Calculated properties

Formula	Space group	Case	Method	Result
TaIr	No. 51	substitutional platinum impurity at the tantalum site (site 2 of 2), 1/12 substitution	PBEsol	density of states within about 0.4 eV of the Fermi energy 0.690 states/eV per atom
NbIrCo4	F-43m	-	LDA	density of states within about 0.4 eV of the Fermi energy 1.501 states/eV per atom; spin polarization around the Fermi energy -42.65 %; highest spin magnetic moment among all atomic sites 1.187 μ_B
Sc2ZrN3(001) surface	No. 71	9.5 Å slab	HSE06	calculated E_gap 0.00 eV
La8Al2Ge(001) surface	No. 12	13.4 Å slab	HSE06	E_vac − EF 2.71 eV